When the removal of one surface atom as RuCl(g) on Ru(0001) surface carrying 11.9 adsorbed chlorine atoms per nm², with no termination before adsorption (surface area of 0.76 nm² per cell) is calculated with rev-vdW-DF2//r²SCAN+rVV10 (remark: not checked against measurements; an upper bound), the removal energy at the easiest site found, with any ligands taken from the surface is 7.26 eV. We ran r²SCAN on the Σ25 (430)[001] symmetric tilt grain boundary in rock-salt MgO (remark: not checked against measurements; may depend on the cell's size) and found that its grain boundary formation energy is 1.550 J/m^2 and its V_exc/A is 0.32 angstrom. We ran ωB97M-V//r²SCAN+rVV10 on the reaction Mo(CO)5* + H2 → Mo(CO)4(H2)* + CO on hydroxylated monoclinic ZrO2(-111), with 4.5 bridging OH per nm², carrying the product of Mo(CO)6 → Mo(CO)5* + CO (A = 1.33 nm² per cell) (remark: not checked against measurements) and found that its reaction energy to the adsorbed products, relative to the separated reactants is 0.67 eV, its reaction energy from the separated reactants to the separated products is 0.82 eV and its desorption energy of the gaseous by-product is 0.16 eV. We ran r²SCAN on an O atom (bonded to 3 In and 1 Zn; 3.03 Å from the defect) at interstitial H (charge -1; as a hydroxyl; nearest metals In at 2.3 Å, In at 2.7 Å, Zn at 2.8 Å, In at 2.8 Å and Zn at 3.0 Å) in amorphous In-Zn-O with In:Zn = 1:1 (remark: not checked against measurements; a learned potential made the glass; it may ionize in a larger cell; metals trap two of the electrons, and in HSE06 such forms are almost never as stable as charge +1; includes a lasting rearrangement of the glass; without the cell's charged background, about 0.2 eV higher per unit of positive charge; with the core hole its sign may differ) and found that its initial-state O 1s binding energy relative to the average for oxygen in the defect-free film is 0.41 eV and its initial-state ΔBE(O 1s) vs. the same atom without the defect is 0.13 eV. We ran RPBE//r²SCAN+rVV10 on the reaction H(surface) + HF(g) → F(surface) + H2(g) on partially F-substituted Si(111):H (one H per top Si atom, 7.8 H nm⁻² exchanged for F) (surface area of 1.15 nm² per cell) (remark: r2SCAN+rVV10 missed its lab check on metals) and found that its mean ΔE_rxn from zero up to this coverage is -0.79 eV and its average ΔE of reaction over the coverage range from 5.2 per nm² to the present coverage is -0.74 eV. We ran r²SCAN with half a core hole on an O atom (of a hydroxyl; neighbours Ga at 1.89 Å (which has 4 O), Zn at 2.02 Å (4 O); H at 0.973 Å; 0.97 Å from the defect) at interstitial H (charge +1; as a hydroxyl; nearest metals Ga at 2.4 Å, Zn at 2.5 Å, Ga at 2.7 Å, Ga at 3.4 Å and Zn at 3.5 Å) in amorphous InGaZnO4 of low density (5.24 g/cm³) (1 eV broadening, energy scale calibrated to ZnO's measured peak) (remark: such values missed their lab check; a learned potential made the glass) and found that its O K-edge absorption onset at a cross section of 0.25 Mb is 534.09 eV, its E_centroid (O K-edge XAS, 528–548 eV) is 540.14 eV, its 1st peak energy in O K-XANES (of 2 peaks) is 539.6 eV and its energy of the 2nd of 2 maxima in the oxygen K-edge X-ray absorption spectrum is 545.6 eV. We ran GGA-PBEsol on the band of the Si-O stretch of OH bonded to Si (mixed with the motion of the slab's own bonds; the higher in wavenumber of 2 such; 3 modes per cell) on amorphous Si2N2O at surface coverages of 1.7 nm⁻² for NH2, 3.4 nm⁻² for OH and 3.4 nm⁻² for NH (in-plane cell area of 1.2 nm²) (remark: not checked against measurements; one small patch, and a learned potential made the glass) and found that its infrared intensity per cell for polarization perpendicular to the surface is 130 km/mol. When the gas-phase reaction cod → cyclo[CH2CHCHCH2CHCHCHCH] + H2 (cod: 1,5-cyclooctadiene) is calculated with transition-state theory on ωB97M(2)//PBE0-D3(BJ) with Lindemann falloff (remark: the same calculation in ωB97M-V missed its lab check on main-group rates), the log10 k(T, p) in s⁻¹ for T = 300 °C, p = 100 Pa, bath gas N2 is -13.3. We ran PBE0-D3(BJ)//ωB97X-D3(BJ) on the gas-phase dissociative ionization e⁻ + Ir(acac)(C4H6) → Ir(C4H6) + acac⁺ (rearranged) + 2 e⁻ (acac: acetylacetonato, ligand: butadiene) (remark: not checked against measurements) and found that its minimum energy thermochemically required for the reaction at 0 K is 13.50 eV. When the gas-phase reaction W(O)HF3 → WOF2 + HF is calculated with PBE0-D3(BJ), the imaginary frequency of the transition state (absolute value) is 615 cm^-1, the transition-state W-H bond length (bond being broken) is 1.913 angstrom, the transition-state W-F bond length (bond being broken) is 2.179 angstrom and the internuclear distance of the partially formed F-H bond in the activated complex is 1.076 angstrom. We ran HSE06-D3(BJ)//r²SCAN+rVV10 on the reaction C2H4(g) → C2H4* (addition to dangling bonds; one C atom bonds to each site) at an atom of a step's edge and a top atom bonded to it (bare Si and bare C) on stepped (000-1) surface of 4H-SiC (bilayer step height), all other surface sites capped by H (A = 2.62 nm² per surface cell) (remark: not checked against measurements) and found that its reactant adsorption energy (negative if bound) is -0.43 eV and its energy of reaction, from isolated reactants to product is -2.62 eV. When a free-standing (10-10) film of 4 cation layers cut from hexagonal (P-3m1) La2O3 (indexed on a 3.9 × 3.9 × 6.1 Å cell, bare) is calculated with r²SCAN+rVV10 (remark: not checked against measurements; it may have no barrier to the lower form; only metastable; the k-mesh can miss a band edge), the EA (bulk band edge, higher-vacuum-level surface) is 1.33 eV and the E_vac − E_CBM(bulk) at the face with the lower vacuum level is 1.30 eV.